First-principles data

[r2SCAN+rVV10] Sc-substituted wurtzite AlN (25% cation-site substitution), (0001) film with ε_xx = ε_yy = +2% in the film plane, one Al₃₆Sc₁₂N₄₈ SQS supercell, all dipoles reversed together via the layered hexagonal structure (remark: not checked against measurements): switching barrier = 155.3 meV per formula unit, energy of the reversed state relative to the start, with the dopants left in place = 3.6 meV per formula unit
[DFT-r2SCAN] amorphous indium gallium zinc oxide with an atomic ratio of In:Ga:Zn = 4:1:1, O atom (bonded to 3 In and 1 Ga; 2.25 Å from the defect) at interstitial H (charge -1; as H on metal; nearest metals In at 1.7 Å, In at 2.1 Å, In at 3.1 Å, Ga at 3.2 Å and Ga at 3.4 Å) (remark: not checked against measurements; a learned potential made the glass; usually not the lowest form at this charge; without the cell's charged background, about 0.2 eV higher per unit of positive charge; with the core hole its sign may differ): initial-state O 1s binding-energy shift (relative to its element's mean in the defect-free film) = -0.29 eV, initial-state O 1s binding-energy shift (relative to the same atom without the defect) = -0.23 eV
[transition-state theory on r2SCAN+rVV10] clean Ru(0001) surface, reaction [C2H3O2]* + Ru(EtCp)2 → EtCp* + [C2H3O2]Ru(EtCp)* (Ru(EtCp)2 = bis(ethylcyclopentadienyl)ruthenium) at a full inhibitor layer of acetic acid (bound by AcOH → C2H3O2* + ½ H2; 7.6 per nm²), less one molecule per cell,, 10 Pa gas pressure, 1.57 nm² cell (remark: not checked against measurements; from a constrained structure, not a true saddle; the final products' energy is unknown; with estimated vibrations): log10 of the net rate per site in s⁻¹, ignoring competing reactions (150 °C) = -46.3, log10 of the net rate per site in s⁻¹, ignoring competing reactions (250 °C) = -37.8, log10 of the net rate per site in s⁻¹, ignoring competing reactions (350 °C) = -32.0
[r2SCAN+rVV10 on r2SCAN geometries] bare Si(100) p(2x2) slab with tilted dimers, one impact of a neutral 35 eV Ar atom, normal impact on a slab at 0 K, aimed 0.1 Å away from the topmost Si, with a top Si atom 0.10 Å off the incident axis and another Si, 1.4 Å deep, 1.82 Å off it, taken when the force acting on the projectile is strongest (remark: not checked against measurements; one trajectory, not a mean): potential energy (relative to the slab at rest and the projectile far away) = 13.63 eV